Calculated properties

| Formula | Case | Method | Remark | Result |
|---|---|---|---|---|
| hydrogen-terminated silicon (111) with one Si-H bond per top-layer atom | etch step (*Si)GeBr3 + HCl(g) → *SiH + GeBr3Cl(g) (HCl breaking the last Ge-Si back bond), supercell cross-section 1.15 nm² | transition-state theory on HSE06-D3(BJ)//r2SCAN+rVV10 with a ωB97M-V cluster correction | r2SCAN+rVV10 missed its lab check on barriers | common logarithm of the rate in s⁻¹ per empty site for crossing the barrier from the gas at 1 Torr and 25 °C -40.4; common logarithm of the rate in s⁻¹ per empty site for crossing the barrier from the gas at 1 Torr and 250 °C -21.8; common logarithm of the rate in s⁻¹ per empty site for crossing the barrier from the gas at 1 Torr and 600 °C -11.8; common logarithm of the rate coefficient in s⁻¹ for crossing the barrier from the adsorbed state at 25 °C -35.1; common logarithm of the rate coefficient in s⁻¹ for crossing the barrier from the adsorbed state at 250 °C -15.1 |
| hydroxylated α-cristobalite SiO$_2$(101) (single silanols, 4.9 OH/nm²) | reaction O-AlEt2* + NH2 → O-AlEt(CH2CH2)* + NH3 (hydrogen abstraction by a radical; following O-H* + AlEt3 → O-AlEt2* + C2H6; the grafted Al is bonded to one O and one OH of the surface), slab area 1.63 nm² per cell | transition-state theory on RPBE//r2SCAN+rVV10 | not checked against measurements; depends by tenths of an eV on whether the radical is hydrogen-bonded; depends on whether the radical takes a hydrogen bond | log_10 r for barrier crossing from the gas phase (r in s⁻¹ per unoccupied site, p = 1 Torr, T = 100 °C) 3.8; log_10 r for barrier crossing from the gas phase (r in s⁻¹ per unoccupied site, p = 1 Torr, T = 200 °C) 3.4; log_10 r for barrier crossing from the gas phase (r in s⁻¹ per unoccupied site, p = 1 Torr, T = 300 °C) 3.2; log_10 r for barrier crossing from the gas phase (r in s⁻¹ per unoccupied site, p = 1 Torr, T = 400 °C) 3.1; common logarithm of the rate coefficient in s⁻¹ for reaction from the adsorbed state at T = 100 °C 9.8; common logarithm of the rate coefficient in s⁻¹ for reaction from the adsorbed state at T = 200 °C 10.1 |
| H-covered Si(001)-2×1 | reaction Si2H6(g) + H* → SiH3* + SiH4(g) (exchange with a surface group; the molecule's Si atom gives one of its own H atoms to the leaving group, and takes the surface's) at a surface Ge atom next to Si, periodic surface cell, 2.36 nm² | transition-state theory on HSE06-D3(BJ)//r2SCAN+rVV10 | not checked against measurements; a higher saddle may lie on the way | lg(r/s⁻¹) per free surface site, gas → TS, 1 Torr, 400 °C -8.1; lg(r/s⁻¹) per free surface site, gas → TS, 1 Torr, 600 °C -5.5; lg(r/s⁻¹) per free surface site, gas → TS, 1 Torr, 800 °C -3.8; lg(r/s⁻¹) per free surface site, gas → TS, 1 Torr, 1000 °C -2.6; log10 of the rate coefficient in s⁻¹ for crossing the barrier out of the adsorbed state at 400 °C -1.1; log10 of the rate coefficient in s⁻¹ for crossing the barrier out of the adsorbed state at 600 °C 2.1 |